Simulation summary

Crystal; Space group; System; Theory; V/N [Å^3/atom]
tetragonal Rb2NiCl5; I4mm; -; DFT (LDA); 26
PtSnSe3; P-1; C2/m order; rev-vdW-DF2; 27